{"formula": "electron-impact ion-pair formation from gas-phase MoF₃(NH₂) yielding MoF₃⁺ and NH₂⁻", "xc": "PBE0-D3(BJ)//ωB97X-D3(BJ)", "remark": "not checked against measurements", "thermochemical reaction threshold ΔE(0 K) [eV]": 11.85}
{"formula": "single Ta adatom on clean TiN(100)", "xc": "r2SCAN+rVV10", "remark": "the program warned about an electronic state", "shortest interatomic distance to N at the equilibrium adsorption site (lowest in energy) [angstrom]": 1.90, "adsorption height at the most stable site, measured from the clean surface's topmost atom [angstrom]": 1.79, "Bader charge in the ground-state adsorption site [e]": 0.10, "magnitude of the Hirshfeld atomic spin population N↑ − N↓ of the adatom at the minimum-energy site [Bohr magnetons]": 0.00}
{"formula": "two-atom system of uncharged Na and Ta in free space", "case": "sign convention: + for a positive Ta end, state: lowest found", "xc": "scalar-relativistic r2SCAN", "dipole moment at R = 2 Å [D]": -2.90, "dipole moment at R = 2.2 Å [D]": -3.52, "dipole moment at R = 2.4 Å [D]": -3.68, "dipole moment at R = 2.6 Å [D]": -3.90}
{"formula": "wz-GaN with a cation-site Sc concentration of 8.33%", "case": "-1% biaxially strained (0001) film, disorder represented by a single Ga₄₄Sc₄N₄₈ SQS, concerted polarization flip through the flat-layered hexagonal structure", "xc": "DFT-r2SCAN", "remark": "the same calculation in r2SCAN+rVV10 missed its lab check; real films switch at far lower fields", "intrinsic coercive field for forward switching, from the steepest slope of the energy path [MV/cm]": 43.0, "Ec,int from the path's maximum slope, backward direction [MV/cm]": 43.2}
{"formula": "Hf(N(CH3)2)N adsorbed on Hf/N-terminated HfN(100)", "xc": "rev-vdW-DF2", "remark": "this method missed its lab check; the program warned about an electronic state", "formation energy referenced to solid Hf and gas-phase CH₄, NH₃ and H₂ [eV]": 0.40}
{"formula": "surface-bound NO on the mixed Co/Si-terminated (110) plane of CoSi₂", "case": "cell cross-section 1.21 nm^2", "xc": "optB88-vdW//rev-vdW-DF2", "remark": "not checked against measurements; a forced packing, past saturation", "mean adsorption energy per adsorbate at 12.4 per nm² (negative values mean binding) [eV]": -1.66}
{"formula": "Be₁₂W", "sg": "I4/mmm, no. 139", "case": "crystal structure from r2SCAN", "xc": "PBEsol + Boltzmann transport with a constant relaxation time", "remark": "the same calculation in r2SCAN missed its lab check on Hall coefficients for a constant mean free path; a component's sign depends on the scattering that is assumed", "low-field Hall coefficient R0 for H ∥ a at T = 295 K [×10⁻¹⁰ m³/C]": 3.78, "weak-field ordinary Hall constant at 295 K for a c-axis field (positive if hole-like) [×10⁻¹⁰ m³/C]": 11.9, "direction-averaged initial slope dρ_H/dB of the ordinary Hall resistivity at 295 K (negative if electron-like) [×10⁻¹⁰ m³/C]": 6.50}
{"formula": "solid Zr(C15H27NSi)(C5H5)(Me) (C15H27NSi has SMILES Cc1c(C)c(C)[c-]([Si](C)(C)[N-]C(C)(C)C)c1C)", "case": "molecular crystal, space group Pna21, 4 formula units per primitive cell, an ordered model of a disordered crystal", "xc": "r2SCAN+rVV10//rev-vdW-DF2", "remark": "the same calculation in rev-vdW-DF2 missed its lab check on differences between like compounds", "electronic sublimation energy (no vibrational corrections) [kJ/mol]": 129.7, "ΔH_subl at 298 K (est., static energy less 2RT) [kJ/mol]": 124.8}